Q: What does PET-OMat-S (machine-learned potential) give for ordered CrS0.5Se0.5 (space group P4mm) (remark: doubtful: it includes the strain energy of another functional's geometry)?
A: The formation energy is -0.4 eV/atom.